Computed values

formula & space group & system & method & remark & result \\
\hline
monoclinic HfO2 & P21/c & Si on O's site, on the 4e site with 3 Hf + 1 O neighbours at a mean 2.19 Å & DD-RSH-CAM & a charge may not be stable & transition level above valence band (-2/-3) 6.23 eV; transition level below conduction band (-2/-3) 0.55 eV; transition level above valence band (-3/-4) 6.35 eV; transition level below conduction band (-3/-4) 0.44 eV \\
4H-carborundum & - & H_C, at the 2a Wyckoff position with 4 Si nearest neighbours, average distance 1.89 Å & r²SCAN with HSE06 band edges & an unsure finite-size correction; the host's gap may be too narrow & transition level above valence band (+3/+1) 0.90 eV; transition level below conduction band (+3/+1) 2.24 eV \\